Simulation summary

compound; case; functional; remark; result
wurtzite cadmium sulphide; aluminum interstitial; r²SCAN+rVV10; the guest may have taken a host atom's site; "closest aluminum–sulfur distance, charge state +3 2.23 Å; closest aluminum–sulfur distance, charge state +2 2.26 Å; closest aluminum–sulfur distance, charge state +1 2.30 Å"
3R-molybdenum disulphide; aluminum on the molybdenum site; DD-RSH-CAM; -; "closest aluminum–sulfur distance, charge state 0 2.39 Å; Al off-site displacement, q = 0 0.01 Å; closest aluminum–sulfur distance, charge state -1 2.38 Å; Al off-site displacement, q = -1 0.01 Å; closest aluminum–sulfur distance, charge state -3 2.37 Å; Al off-site displacement, q = -3 0.00 Å"